DFT results

According to ωB97X-D3(BJ), gaseous TiCl4(SMe2)⁻ (doublet, anion of: tetrachloro(dimethyl sulfide)titanium) has a charge on the Ti atom from Hirshfeld population analysis (HPA) of 0.21 e, a least positive Hirshfeld charge at a single Cl center of -0.35 e, a maximum Hirshfeld atomic charge q_max(Cl) of -0.30 e, a Hirshfeld charge on the dimethyl sulfide ligand of 0.06 e, an integrated spin density on the Ti atom (Hirshfeld partitioning) of 0.90 and a lowest Hirshfeld spin population on a single Cl atom of 0.01. At the ωB97X-D3(BJ) level, gaseous TiCl2(NMe2)⁻ (triplet, anion of: dichloro(dimethylamido)titanium) shows a charge on the Ti atom from Hirshfeld population analysis (HPA) of 0.17 e, a Hirshfeld net atomic charge on each chlorine of -0.41 e, a sum of Hirshfeld atomic charges in the dimethylamido ligand of -0.34 e, an integrated spin density on the Ti atom (Hirshfeld partitioning) of 1.86, a Hirshfeld spin density on each chlorine atom of 0.05 and a Hirshfeld spin population on the dimethylamido ligand of 0.03. At the ωB97X-D3(BJ) level, gaseous TiCl(NH3)⁺ (triplet, cation of: amminechlorotitanium) shows a charge on the Ti atom from Hirshfeld population analysis (HPA) of 0.77 e, a charge on the Cl atom from Hirshfeld population analysis (HPA) of -0.15 e, an ammine ligand charge (Hirshfeld) of 0.38 e, an integrated spin density on the Ti atom (Hirshfeld partitioning) of 1.94, an integrated spin density on the Cl atom (Hirshfeld partitioning) of 0.03 and a Hirshfeld ρ_spin(NH3) of 0.04. At the ωB97X-D3(BJ) level, gaseous TiF4(AsH3)⁻ (doublet, anion of: (arsine)tetrafluorotitanium) shows a charge on the Ti atom from Hirshfeld population analysis (HPA) of 0.45 e, a least positive Hirshfeld charge at a single F center of -0.35 e, a maximum Hirshfeld atomic charge q_max(F) of -0.33 e, a Hirshfeld charge on the arsine ligand of -0.05 e, an integrated spin density on the Ti atom (Hirshfeld partitioning) of 0.91 and a Hirshfeld spin density on each fluorine atom of 0.02. According to ωB97X-D3(BJ), gaseous Ti(CH2SiMe3)Cl3⁻ (doublet, anion of: trichloro(trimethylsilylmethyl)titanium) has a charge on the Ti atom from Hirshfeld population analysis (HPA) of 0.30 e, a Hirshfeld charge on the trimethylsilylmethyl ligand of -0.37 e, a least positive Hirshfeld charge at a single Cl center of -0.33 e, a maximum Hirshfeld atomic charge q_max(Cl) of -0.30 e, an integrated spin density on the Ti atom (Hirshfeld partitioning) of 0.90 and a Hirshfeld spin population on the trimethylsilylmethyl ligand of 0.02. At the ωB97X-D3(BJ) level, gaseous TiHF2⁻ (triplet, anion of: difluorohydridotitanium) shows a charge on the Ti atom from Hirshfeld population analysis (HPA) of 0.04 e, a charge on the H atom from Hirshfeld population analysis (HPA) of -0.28 e, a Hirshfeld net atomic charge on each fluorine of -0.38 e, an integrated spin density on the Ti atom (Hirshfeld partitioning) of 1.94, an integrated spin density on the H atom (Hirshfeld partitioning) of 0.03 and a Hirshfeld spin density on each fluorine atom of 0.01. At the ωB97X-D3(BJ) level, gaseous Ti(NCO)4⁻ (doublet, anion of: tetrakis(isocyanato)titanium) shows a charge on the Ti atom from Hirshfeld population analysis (HPA) of 0.65 e, a Hirshfeld charge on each isocyanato ligand of -0.41 e, an integrated spin density on the Ti atom (Hirshfeld partitioning) of 0.85 and a Hirshfeld spin population on each isocyanato ligand of 0.04. At the ωB97X-D3(BJ) level, gaseous TiCl(NMe2)2⁻ (triplet, anion of: chlorobis(dimethylamido)titanium) (remark: a ground state's spin is unsure) shows a charge on the Ti atom from Hirshfeld population analysis (HPA) of 0.20 e, a charge on the Cl atom from Hirshfeld population analysis (HPA) of -0.43 e, a minimum q_Hirshfeld among the NMe₂ ligands of -0.40 e, a maximum dimethylamido ligand charge (Hirshfeld) of -0.38 e, an integrated spin density on the Ti atom (Hirshfeld partitioning) of 1.82 and an integrated spin density on the Cl atom (Hirshfeld partitioning) of 0.04. According to ωB97X-D3(BJ), gaseous TiOI2⁺ (doublet, rearranged, cation of: diiodooxotitanium) has a charge on the Ti atom from Hirshfeld population analysis (HPA) of 0.80 e, a charge on the O atom from Hirshfeld population analysis (HPA) of -0.26 e, a Hirshfeld net atomic charge on each iodine of 0.23 e, an integrated spin density on the Ti atom (Hirshfeld partitioning) of 0.03, an integrated spin density on the O atom (Hirshfeld partitioning) of 0.00 and a Hirshfeld spin density on each iodine atom of 0.49. At the ωB97X-D3(BJ) level, gaseous TiF4(OH2)⁻ (doublet, in loosely held pieces, anion of: aquatetrafluorotitanium) shows a charge on the Ti atom from Hirshfeld population analysis (HPA) of 0.49 e, a least positive Hirshfeld charge at a single F center of -0.35 e, a maximum Hirshfeld atomic charge q_max(F) of -0.33 e, an integrated spin density on the Ti atom (Hirshfeld partitioning) of 0.91 and a Hirshfeld spin density on each fluorine atom of 0.02. At the ωB97X-D3(BJ) level, gaseous TiCl2I (name: dichloroiodotitanium) shows a charge on the Ti atom from Hirshfeld population analysis (HPA) of 0.42 e, a Hirshfeld net atomic charge on each chlorine of -0.16 e, a charge on the I atom from Hirshfeld population analysis (HPA) of -0.10 e, an integrated spin density on the Ti atom (Hirshfeld partitioning) of 1.01, a Hirshfeld spin density on each chlorine atom of 0.00 and an integrated spin density on the I atom (Hirshfeld partitioning) of -0.01.